Calculated properties

hydrogen–aluminum neutral-atom pair in isolation, lowest-energy state found, with respect to the isolated atoms
functional: scalar-relativistic MP2
remark: not checked against measurements
interatomic potential at 0.25 Å: 216.4 eV
interatomic potential at 0.3 Å: 149.1 eV
interatomic potential at 0.35 Å: 108.5 eV
interatomic potential at 0.4 Å: 82.38 eV
interatomic potential at 0.45 Å: 64.56 eV
interatomic potential at 0.5 Å: 51.59 eV

Si–O bond cleavage in the silicon oxynitride cluster model Si(NH2)2(OH)-OSiH3 by H3PO4 in aqueous solution, associative pathway, 3 additional explicit waters, etchant concentration 1 mol/L
functional: ωB97M-V/SMD//B3LYP-D4
remark: this method missed its lab check; in ωB97M-V/SMD it lies below a neighboring minimum, so is no barrier from that side
free energy of TS4 (2 hydrogen transfers) relative to the isolated reactants at 25 °C: -5.1 kJ mol⁻¹

monoclinic HfO2 in P21/c, Si on Hf's site next to a vacancy of Hf, charge -4, C1 symmetry, local vibrational mode: the highest of 3
functional: PBEsol at r2SCAN's lattice
remark: its lab check passed, but had no case like this
harmonic frequency: 1081 cm-1

gaseous InCl3(NMe3), name: trichloro(trimethylamine)indium
functional: ωB97X-D3(BJ)
distance from central In to ligand Cl: 2.325 angstrom
distance between the indium and nitrogen atoms: 2.245 angstrom
chlorine–indium–chlorine angle: 117 degrees
angle between the In–Cl and In–N bonds: 100 degrees

Ni(CH2CHCH2)(CH2CCH2) adsorbed on Ni-terminated δ-Ni2Si(100) (axes b < a < c)
functional: optB88-vdW//rev-vdW-DF2
remark: the same calculation in rev-vdW-DF2 missed its lab check
E_form (ref. Ni(s), CH4(g), H2(g)): 4.96 eV

aqueous-phase [As(C2H3O2)(OH)2], trigonal pyramidal, singlet, ligand bound by 1 carboxyl O; ligand, in any protonation state: acetate
functional: ωB97M-V/SMD//B3LYP-D4 with no outer waters
IAO charge on As: 1.40 e
intrinsic atomic orbital charge on the acetate ligand: -0.54 e
average intrinsic atomic orbital (IAO) charge per OH ligand: -0.43 e
highest IAO charge on any H atom: 0.416 e

manganese–barium neutral-atom pair in isolation, lowest-energy state found, with respect to the isolated atoms
functional: scalar-relativistic MP2
remark: not checked against measurements; far from CCSD(T), as second order isn't enough
interatomic potential at 1.4 Å: 23.27 eV
interatomic potential at 1.6 Å: 7.784 eV

gas-phase ion-pair formation e⁻ + GeCl3(NHtBu) → GeCl2(NHtBu)⁺ + Cl⁻ + e⁻
functional: r2SCAN-D4//ωB97X-D3(BJ)
remark: not checked against measurements
thermochemical threshold at 0 K: 7.54 eV